* keatite (silica) (P43212), uniaxial [001] strain of -1.5%: r²SCAN (remark: doubtful) hole conductivity effective mass (directional harmonic mean) 3.556 m₀